Simulation summary

Ta2N (P-31m), V substituting for Ta, 1 in 18 by r2SCAN+SOC => energy of substitution 0.2 eV
Pt3B (P6_322), Se dopant on a B site, 1/6 substitution by PET-OMat-S (machine-learned potential) => energy of substitution 1.7 eV
Ga2AlB3As6 (P1), P substituting for As (site 5 of 6), 1 in 24 by PET-OMAD-S (machine-learned potential) => energy of substitution -0.4 eV
Pd3Ba4 (I-43d), Li dopant on a Pd site, 1/12 substitution by r²SCAN (remark: doubtful) => energy of substitution 1.6 eV
barium tellurate (P2_1/c), Se dopant on an O site (site 3 of 4), 1/32 substitution by HSE06 => energy of substitution 3.2 eV
Ag2SrS2 (Fddd), K dopant on a Sr site, 1/6 substitution by OFR2 (remark: doubtful: it includes the strain energy of another functional's geometry) => energy of substitution 3.0 eV
Sn2Ge3Si7 (Pm), Ga dopant on a Ge site (site 2 of 3), 1/6 substitution by LDA (remark: doubtful: it includes the strain energy of another functional's geometry) => energy of substitution 0.2 eV
Hf2Ge (I4/mcm), Ti dopant on a Hf site, 1/16 substitution by PBEsol => energy of substitution 0.3 eV
Cu2Ag3 (R-3m), Pt dopant on an Ag site (next to 12 Ag), 1/21 substitution by SG4 => energy of substitution -0.1 eV
rock-salt lead selenide, Pd dopant on a Pb site, 1/16 substitution by PBEsol (remark: doubtful) => energy of substitution 2.1 eV
WCrN2 (Cm), Fe dopant on a Cr site, 1/8 substitution by PBEsol => energy of substitution 0.8 eV
BaNbNiAs2 (I-4m2), Sb substituting for As, 1 in 10 by r²SCAN => energy of substitution 1.0 eV
rock-salt magnesium oxide, Co dopant on a Mg site, 1/27 substitution by optPBE-vdW (remark: doubtful: the run may have ended in a false, metastable or unconverged electronic or spin state) => energy of substitution 4.7 eV
MoW3Se3Te5 (P3m1), Nb dopant on a W site (next to 6 Se), 1/9 substitution by LDA (remark: doubtful: it includes the strain energy of another functional's geometry) => energy of substitution -1.2 eV
Mg2Sc3Pd3 (P63/mcm), Zr substituting for Sc, 1 in 12 by r2SCAN+SOC (remark: doubtful: it includes the strain energy of another functional's geometry) => energy of substitution 0.4 eV
FeMnBr4 (R-3m), Te dopant on a Br site (next to 3 Mn), 1/16 substitution by PET-OMat-S (machine-learned potential) (remark: doubtful: it includes the strain energy of another functional's geometry) => energy of substitution 1.8 eV
SnCuPd2 (P4/mmm), In dopant on a Sn site, 1/8 substitution by PBEsol => energy of substitution -0.1 eV
cobalt(III) chloride (C2/m), Ir dopant on a Co site, 1/8 substitution by rVV10 => energy of substitution 0.6 eV
Zn2Hf3Y2 (R3m), Al dopant on a Zn site (next to 4 Hf, 4 Y and 3 Zn), 1/8 substitution by PBEsol => energy of substitution 0.0 eV
Sc4C2SbP (P-6m2), As dopant on a Sb site, 1/4 substitution by r²SCAN => energy of substitution -0.1 eV
CdLiPSe4 (I-4), Mg dopant on a Li site, 1/5 substitution by r2SCAN+rVV10+SOC (remark: doubtful: it includes the strain energy of another functional's geometry) => energy of substitution 1.0 eV
Cu4Au4Ge (I4/mmm), Ga dopant on an Au site, 1/12 substitution by HSE06 (remark: doubtful) => energy of substitution -0.3 eV
Ga2Se5 (I4/m), Si substituting for Ga, 1 in 8 by LDA (remark: doubtful: it includes the strain energy of another functional's geometry) => energy of substitution 1.5 eV
Al2Ga3CuO8 (Imm2), F dopant on an O site (next to 2 Al and 2 Ga), 1/16 substitution by SevenNet-0+D3(BJ) (machine-learned potential) => energy of substitution 1.2 eV
wurtzite-stannite Cu2MgSiSe4, B dopant on a Cu site, 1/8 substitution by r2SCAN+SOC (remark: doubtful: it includes the strain energy of another functional's geometry) => energy of substitution 3.4 eV
L12 Pd3Fe, As dopant on a Fe site, 1/8 substitution by SevenNet-0 (machine-learned potential) => energy of substitution -0.8 eV
Ga5InP6 (R3), Cd dopant on an In site, 1/4 substitution by r2SCAN+D3(BJ)-ATM (remark: doubtful) => energy of substitution 1.2 eV
SrZrCu10 (Pmmm), Ag substituting for Cu (site 2 of 5), 1 in 20 by PBEsol => energy of substitution -0.1 eV
Al3GaAs4 (I-42m), Cd dopant on an Al site (site 1 of 2), 1/12 substitution by SevenNet-l3i5 (machine-learned potential) => energy of substitution 0.9 eV
GaIn6PAs6 (Imm2), Sn dopant on an In site (site 4 of 6), 1/12 substitution by HSE06 (remark: doubtful: it includes the strain energy of another functional's geometry) => energy of substitution 1.2 eV
CdSe (Fm-3m), Bi substituting for Cd, 1 in 16 by r²SCAN (remark: doubtful) => energy of substitution 0.5 eV
fergusonite YNbO4 (C2/c), H substituting for O (4-fold site), 1 in 16 by PBEsol => energy of substitution 5.3 eV